First-principles data

| Crystal | System | Functional | Remark | Result |
|---|---|---|---|---|
| a shorted capacitor of wurtzite Zn0.67Mg0.33O (0001) between Mo(110) electrodes | 8 cation planes thick, ordered alloy with zigzag chains of the rarer cation, bcc Mo strained to fit the film, single domain | PBEsol on r²SCAN+rVV10 geometries | the same calculation in HSE06 missed its lab check; the electrode is strained by up to 5.3%; an interface reacted; carriers spilled into the film in r2SCAN+rVV10, so barriers and fields reflect a pinned band edge, not the interface | electron Schottky barrier height with polarization pointing away from the interface -0.69 eV; n-type Schottky barrier with polarisation pointing towards the interface -0.17 eV; p-type SBH (polarization away from the interface) 2.30 eV; hole SBH at the interface on the head side of the polarization vector 1.78 eV |
| orthorhombic (Pca2_1) Hf0.5Zr0.5O2(001) ferroelectric capacitor with N-terminated TiN(111) electrodes at zero bias | 8 cation planes thick, ordered alloy, rock-salt TiN strained to fit the film, abrupt single-domain model, polarization counted from cubic fluorite, with 1 O added for each outermost cation at its top interface, polarized toward the top interface | LDA on r²SCAN+rVV10 geometries | the same calculation in HSE06 missed its lab check; an electrode reconstructed | electron Schottky barrier height with polarization pointing away from the interface 1.82 eV; n-type Schottky barrier with polarisation pointing towards the interface 1.97 eV; p-type SBH (polarization away from the interface) 2.16 eV; hole SBH at the interface on the head side of the polarization vector 2.01 eV |
| a shorted capacitor of wurtzite Al0.67Sc0.33N (0001) between Mo(110) electrodes | 8 cation planes thick, ordered alloy with zigzag chains of the rarer cation, bcc Mo strained to fit the film, abrupt single-domain model, with Al in place of the metal of the electrode's first plane at its top interface, polarized away from the top interface | RPBE on r²SCAN+rVV10 geometries | the same calculation in HSE06 missed its lab check; an electrode reconstructed | electron Schottky barrier height with polarization pointing away from the interface 0.62 eV; n-type Schottky barrier with polarisation pointing towards the interface 1.32 eV; p-type SBH (polarization away from the interface) 2.45 eV; hole SBH at the interface on the head side of the polarization vector 1.76 eV |
| tetragonal P4mm PbZr0.5Ti0.5O3(001) slab between two Co-terminated CoAl(001) contacts held at the same potential | 17 cation planes thick, ending in PbO, ordered alloy, CsCl-type CoAl strained to fit the film, abrupt single-domain model | r²SCAN+rVV10 | the same calculation in HSE06 missed its lab check; sensitive to spin | electron Schottky barrier height with polarization pointing away from the interface 1.21 eV; n-type Schottky barrier with polarisation pointing towards the interface 0.50 eV; p-type SBH (polarization away from the interface) 1.60 eV; hole SBH at the interface on the head side of the polarization vector 2.31 eV |
| a shorted capacitor of polar (Pca21) Hf0.5Zr0.5O2 (001) between O-ended RuO2(100) electrodes | 8 cation planes thick, ordered alloy, rutile RuO2 strained to fit the film, abrupt single-domain model, polarization counted from cubic fluorite, with 1/2 H added for each outermost cation at its top interface, polarized away from the top interface | RPBE on r²SCAN+rVV10 geometries | the same calculation in HSE06 missed its lab check; sensitive to spin | electron Schottky barrier height with polarization pointing away from the interface 2.78 eV; n-type Schottky barrier with polarisation pointing towards the interface 1.77 eV; p-type SBH (polarization away from the interface) 1.36 eV; hole SBH at the interface on the head side of the polarization vector 2.37 eV |
| short-circuited metal/ferroelectric/metal stack of wurtzite Al0.67Sc0.33N (0001) on Mo(110), topped by W(110) | 8 cation planes thick, ordered alloy with zigzag chains of the rarer cation, bcc Mo and bcc W strained to fit the film, abrupt single-domain model, polarized away from the top interface | PBEsol with a finer k-mesh on r²SCAN+rVV10 geometries | the same calculation in HSE06 missed its lab check | electron Schottky barrier height with polarization pointing away from the interface 0.74 eV; n-type Schottky barrier with polarisation pointing towards the interface 1.16 eV; p-type SBH (polarization away from the interface) 2.11 eV; hole SBH at the interface on the head side of the polarization vector 1.69 eV |
| wurtzite Al0.86B0.14N(0001) capacitor with short-circuited Rh(111) electrodes | single-domain film of 8 cation layers, minority cations ordered in zigzag chains, sharp interfaces, fcc Rh electrodes strained to the film lattice | PBEsol with a finer k-mesh on r²SCAN+rVV10 geometries | the same calculation in HSE06 missed its lab check | electron Schottky barrier height with polarization pointing away from the interface 3.19 eV; n-type Schottky barrier with polarisation pointing towards the interface 2.39 eV; p-type SBH (polarization away from the interface) 1.18 eV; hole SBH at the interface on the head side of the polarization vector 1.98 eV |
| tetragonal (P4mm) PbTiO3(001) sandwiched between short-circuited Au(001) electrodes | 17 cation planes thick, TiO2-terminated, fcc Au electrodes strained to the film, abrupt single-domain model | r²SCAN+rVV10 | the same calculation in HSE06 missed its lab check; the electrode is strained by up to 5.7%; sensitive to the k-mesh; a band edge is near the Fermi level in r2SCAN+rVV10, so carriers may spill into the film | electron Schottky barrier height with polarization pointing away from the interface 1.17 eV; n-type Schottky barrier with polarisation pointing towards the interface 0.27 eV; p-type SBH (polarization away from the interface) 0.83 eV; hole SBH at the interface on the head side of the polarization vector 1.73 eV |
| a shorted capacitor of monoclinic (P21/c) ZrO2 (001) between Ir(110) electrodes | 8 cation planes thick, clamped to the polar phase's lattice, twofold axis a along the polar phase's long axis, fcc Ir strained to fit the film, abrupt single-domain model | HSE06 band edges on the r²SCAN+rVV10 line-up | this method missed its lab check | electron barrier height averaged over both interfaces 1.80 eV; two-interface average hole barrier Φh 3.49 eV |
| MFM capacitor at V = 0 (film: Pca21 ZrO2 (111), both electrodes: Ru (0001)) | 6 cation planes thick, hcp Ru strained to fit the film, abrupt single-domain model, polarization counted from cubic fluorite, with 1/2 H added for each outermost cation at its top interface, polarized toward the top interface | HSE06 band edges on the r²SCAN+rVV10 line-up | this method missed its lab check | electron Schottky barrier height with polarization pointing away from the interface 2.04 eV; n-type Schottky barrier with polarisation pointing towards the interface 2.14 eV; p-type SBH (polarization away from the interface) 3.50 eV; hole SBH at the interface on the head side of the polarization vector 3.40 eV |
| MFM capacitor at V = 0 (film: Pca21 HfO2 (111), both electrodes: Ru (0001)) | 6 cation planes thick, hcp Ru strained to fit the film, abrupt single-domain model, polarization counted from cubic fluorite, with 1/2 O removed and 1/2 N added for each outermost cation at its top interface, polarized away from the top interface | TASK on r²SCAN+rVV10 geometries | the same calculation in HSE06 missed its lab check | electron Schottky barrier height with polarization pointing away from the interface 2.50 eV; n-type Schottky barrier with polarisation pointing towards the interface 2.85 eV; p-type SBH (polarization away from the interface) 3.33 eV; hole SBH at the interface on the head side of the polarization vector 2.98 eV |
| a shorted capacitor of polar (Pca21) Hf0.5Zr0.5O2 (001) between Ta-ended TaN(111) electrodes | 8 cation planes thick, ordered alloy, rock-salt TaN strained to fit the film, abrupt single-domain model, polarization counted from cubic fluorite, with 1/2 O removed and 1/2 F added for each outermost cation at its top interface, polarized away from the top interface | LDA on r²SCAN+rVV10 geometries | the same calculation in HSE06 missed its lab check | electron Schottky barrier height with polarization pointing away from the interface 0.96 eV; n-type Schottky barrier with polarisation pointing towards the interface 1.47 eV; p-type SBH (polarization away from the interface) 3.05 eV; hole SBH at the interface on the head side of the polarization vector 2.53 eV |